First-principles data

compound & space group & theory & remark & result \\
\hline
Nb$_{5}$Ru$_{3}$O$_{16}$ & P1 & r²SCAN & - & largest atomic magnetic moment 0.48 μ_B; magnetisation μ$_{0M}$ 0.04 T; magnitude of the spin polarization at the Fermi level 97 %; energy gain of the FM state over the most stable alternative spin configuration 135 meV per magnetic atom \\
Ba8Cr7ThF48 & R-3 & HSE & the magnetic order is undecided & largest atomic magnetic moment 1.62 μ_B; magnetisation μ$_{0M}$ 0.17 T; energy gain of the FM state over the most stable alternative spin configuration 0.0 meV per magnetic atom \\
FeBa$_{2}$S$_{4}$ & P2$_{1}$/m & r²SCAN+rVV10 & - & largest atomic magnetic moment 3.11 μ_B; magnetisation μ$_{0M}$ 0.00 T; magnitude of the spin polarization at the Fermi level 0.00 %; energy gain of the FM state over the most stable alternative spin configuration -18 meV per magnetic atom \\
Fe$_{4}$N$_{3}$ & I4/mmm & r²SCAN & - & largest atomic magnetic moment 2.95 μ_B; magnetisation μ$_{0M}$ 2.21 T; magnitude of the spin polarization at the Fermi level 8 %; energy gain of the FM state over the most stable alternative spin configuration 17 meV per magnetic atom \\
O′3-Ni$_{2}$Na$_{3}$SbO$_{6}$ & - & r²SCAN+U & - & largest atomic magnetic moment 1.70 μ_B; magnetisation μ$_{0M}$ 0.00 T; energy gain of the FM state over the most stable alternative spin configuration -2 meV per magnetic atom \\
Ga$_{2}$ZnOs$_{2}$ & I4/mmm & r²SCAN & the magnetic order is undecided & largest atomic magnetic moment 0.08 μ_B; magnetisation μ$_{0M}$ 0.03 T; magnitude of the spin polarization at the Fermi level 19 %; energy gain of the FM state over the most stable alternative spin configuration 0.0 meV per magnetic atom \\
Sn$_{22}$FeSbO$_{48}$ & Cmm2 & r²SCAN & the magnetic order is undecided & largest atomic magnetic moment 3.98 μ_B; magnetisation μ$_{0M}$ 0.07 T; energy gain of the FM state over the most stable alternative spin configuration 0.0 meV per magnetic atom \\
Al$_{2}$Ru$_{3}$Co$_{5}$ & P4/mmm & r²SCAN & - & largest atomic magnetic moment 2.19 μ_B; magnetisation μ$_{0M}$ 0.00 T; magnitude of the spin polarization at the Fermi level 0.00 %; energy gain of the FM state over the most stable alternative spin configuration -12.2 meV per magnetic atom \\
WNiBiNaO$_{6}$ & P2$_{1}$ & HSE & - & largest atomic magnetic moment 1.72 μ_B; magnetisation μ$_{0M}$ 0.00 T; energy gain of the FM state over the most stable alternative spin configuration -3 meV per magnetic atom \\
IrCu & R-3m & r²SCAN & the magnetic order is undecided & largest atomic magnetic moment 0.29 μ_B; magnetisation μ$_{0M}$ 0.16 T; magnitude of the spin polarization at the Fermi level 9 %; energy gain of the FM state over the most stable alternative spin configuration 3 meV per magnetic atom \\
Nb2TeBr3 & C2/m & r²SCAN+D4 & - & largest atomic magnetic moment 0.79 μ_B; magnetisation μ$_{0M}$ 0.00 T; energy gain of the FM state over the most stable alternative spin configuration -50 meV per magnetic atom \\
MnNb35N18 & P1 & r²SCAN & - & largest atomic magnetic moment 3.36 μ_B; energy gain of the FM state over the most stable alternative spin configuration -4 meV per magnetic atom \\